Simulation summary

| Compound | Space group | Case | Theory | Result |
|---|---|---|---|---|
| Cu₄Ga₃IrTe₈ | #81 | - | DFT-r2SCAN | magnetic moment per atom 0.00 Bohr magnetons per atom |
| ZrVReO₈ | #4 | - | r²SCAN+rVV10 | formation energy -2.43 eV atom⁻¹ |
| Zn₂TiO₄ (zinc orthotitanate) | #148 | (213̄1) facet, against: CdTe | r²SCAN+rVV10 | ionisation potential from a semi-local functional 7.43 eV; electron affinity at the semilocal level 3.65 eV |
| β-silver iodide | #186 | hydrogen in an interstitial position (Hᵢ) | r²SCAN, against HSE06's band edges | depth of the donor charge transition level from the CBM 1.69 eV; acceptor ionization energy 1.20 eV; deepest defect level measured from the nearest band edge 1.20 eV; defect formation energy of interstitial hydrogen in the +1 charge state for EF at the top of the valence band 1.21 eV |
| ZnCoVO4 | Imma | element: O | r²SCAN+U | energy to create one oxygen vacancy on a crystal facet 3.36 eV |
| Cu₆IrO₈ | #71 | - | DFT-r2SCAN | formation energy -0.72 eV atom⁻¹ |
| Ta₅Fe₅Ru₅Ga₃Al₂ | #129 | - | DFT-r2SCAN | volume 13.9 Å³ per atom |
| HfCr2 | Fd-3m | (311) surface, slab: large | DFT-r2SCAN | Cl adsorption energy (r2SCAN) -2.87 eV; DFT-r2SCAN OH adsorption energy -2.54 eV; difference in adsorption energy (Cl minus OH) at the r2SCAN level -0.33 eV |
| Gd₂MgSiO₆ | #14 | - | DFT-r2SCAN | bulk modulus K 183 GPa |
| SrRuSi | P213 | - | DFT-r2SCAN | magnetic moment per atom 0.00 Bohr magnetons per atom |
| trirutile Cr₂WO₆ | - | (001) facet, slab: large | the study of adsorption in HSE06 (starting from r²SCAN's structures) | OH adsorption energy (HSE06) 0.34 eV |
| Tl₄ZrTe₄ | #148 | (325̄1) facet | r²SCAN+rVV10 | surface energy γ 0.27 J/m² |